First-principles data

## short-circuited VN(111)/Ga$_{0.67}$Sc$_{0.33}$N(0001)/VN(111) capacitor with a wurtzite film and V-terminated electrodes, 8 cation planes, ordered alloy with zigzag chains of the minority cation, rock-salt VN strained to the film, single domain, planes counted from the interface the polarization points away from
r2SCAN+rVV10 results
remark: not checked against measurements; an interface reacted
LDOS at E$_{F}$ (cation plane 1): 0.084 per eV per cation
LDOS at E$_{F}$ (cation plane 2): 0.021 per eV per cation
LDOS at E$_{F}$ (cation plane 3): 0.0024 per eV per cation
LDOS at E$_{F}$ (cation plane 4): 0.00076 per eV per cation
LDOS at E$_{F}$ (cation plane 5): 0.0016 per eV per cation
LDOS at E$_{F}$ (cation plane 6): 0.017 per eV per cation

## reaction SiH$_{2}$Cl$_{2}$* → SiH$_{2}$Cl* + Cl* on Ni-terminated δ-Ni$_{2}$Si(100) (b < a < c) with 22.9 Ni per nm² preadsorbed, 1.05 nm² of surface per periodic cell
harmonic transition-state theory on optB88-vdW//rev-vdW-DF2 results
remark: the same calculation in rev-vdW-DF2 missed its lab check on clean surfaces' barriers; the path may rise further; only an estimate, as no saddle converged; further bonds break past the saddle
log10 k$_{b}$ (s⁻¹ per site, unit coverages) at 300 °C: -5.7
log10 γ at 300 °C, γ = reaction probability per gas-surface collision: 0.0

## rutile GeO$_{2}$, N–N complex (NO–NO), charge -1, C1 symmetry, local vibrational mode: the 2nd highest of 2, mainly a stretch of Ge-N
DFT (r2SCAN) results
remark: its lab check passed, but had no case like this; may lie within the host's longitudinal optical band
harmonic wavenumber shift Δν for double ¹⁵N-for-¹⁴N substitution of the defect's two nitrogen atoms: -19.5 1/cm
Δω$_{harm}$ (¹⁶O → ¹⁸O at a nearby O site): -7.6 1/cm

## monoclinic HfO$_{2}$, H–Ba complex (H$_\text{i}$–Ba$_\text{Hf}$), charge 0, spin 1/2, about C1 symmetry, nucleus: Hf with 7 O at 2.00 to 2.77 Å, 2.77 Å from the atom with the most spin
hybrid DFT (HSE06) results
remark: this charge is never the stable one
integrated spin magnetization in the atom's Voronoi volume: -0.010 electrons
N$_{p}$↑ − N$_{p}$↓ in the atom's PAW sphere: -0.001 electrons
d-orbital spin population in the atom's PAW sphere: -0.009 electrons

## a-In–Ga–Zn–O with cation ratio In:Ga:Zn = 1:2:1, Zn atom (bonded to 5 O; 3.37 Å from the defect) at interstitial H (charge -1; as H on metal; nearest metals Ga at 1.6 Å, Zn at 2.2 Å, Zn at 2.6 Å, Ga at 3.1 Å and Ga at 3.2 Å)
HSE06 on r2SCAN geometries results
remark: such values missed their lab check; a learned potential made the glass; usually not the lowest form at this charge; includes a lasting rearrangement of the glass
⁶⁷Zn NMR quadrupolar coupling parameter C_Q: 24.0 MHz

## inward hopping of H atoms at the Ti$_{5}$Si$_{3}$(0001) surface with Si/Ti termination, 2.1 H atoms per nm², from the lowest-energy site up to 2.15 Å below the surface to the lowest-energy site 2.15–4.3 Å below it, without tunneling
BEEF-vdW + harmonic transition-state theory on rescaled rev-vdW-DF2 geometries and vibrations results
remark: not checked against measurements
log₁₀[k(200 °C)/s⁻¹]: 8.4
log₁₀[k(300 °C)/s⁻¹]: 9.2
log₁₀[k(400 °C)/s⁻¹]: 9.7

## excess La atom in non-crystalline La$_{2}$Si$_{2}$O$_{7}$, E$_{F}$ at midgap
DD-PBE0 on r2SCAN geometries results
remark: not checked against measurements; a learned potential made the glass
preferred charge state: 3 e

## aqueous cleavage of the Si-O bond of Si(OH)3-OC(O)CH3 (a cluster model of deposited SiO2) by HF with H3O⁺, associative reaction path, 1 M etchant as a preformed complex, 3 added explicit waters
ωB97M-V/SMD//B3LYP-D4 results
remark: this method missed its lab check; the change with temperature is unreliable
overall free-energy barrier ΔG‡ (80 °C, largest climb from the reactants or any earlier minimum): 58.9 kJ mol⁻¹
log10 of the Eyring rate constant per bond (s⁻¹) at 80 °C and 1 M preassociated etchant: 4.2